Computed values

When cubic aluminum fluoride is calculated with r²SCAN, the mean electron mass is 0.57 electron masses. When HfSnO4 (hafnium tin oxide) (P2_1) (fixed HfTiO4 cell) is calculated with GGA-PBEsol, the mean electron mass is 0.75 electron masses. When La4LuSc3O12 (lanthanum lutetium scandium oxide) (P-1) (uniaxially strained by +1% along [001]) is calculated with GGA-PBEsol, the mean electron mass is 1.38 electron masses. We ran AM05 on titanium orthosilicate (P2) and found that its mean electron mass is 1.75 electron masses. We ran GGA-PBE on ferroelectric orthorhombic hafnium oxide (uniaxially strained by +2% along [100]) (remark: doubtful) and found that its mean electron mass is 1.63 electron masses. When Sn2HfGeN4 (Cm) (+2.25% uniaxial strain along [100], other dimensions held) is calculated with GGA-PBE, the mean electron mass is 0.53 electron masses. When PbSiC2 (P3m1) (fixed SnSiC2 cell) is calculated with revPBE, the mean electron mass is 0.43 electron masses. When Sn3Pb5Se7Te (Pm) is calculated with TASK (remark: doubtful), the mean electron mass is 0.21 electron masses.